With HSE06 hybrid DFT, we obtain for Ba4HfTi3O12 in I4mm a calculated band gap with spin-orbit coupling of 3.63 eV, a density of 6.69 g/cm³ and an energy above competing phases of 8 meV/atom. With G0W0 with spin-orbit coupling, we obtain for LiBiMgO4 in Imma a calculated band gap of 2.84 eV. Calculations on the (201̄) surface plane of Bi₅GaCd₂ in Cm, no. 8 with DFT (PBEsol) yield a surface energy of 0.29 J/m². Calculations on the (110) surface plane of SnSr₂S₄ in Ama2, no. 40 with the study of adsorption in HSE06 (starting from r2SCAN+rVV10's structures) yield an adsorption energy of H by HSE06 of 0.76 eV.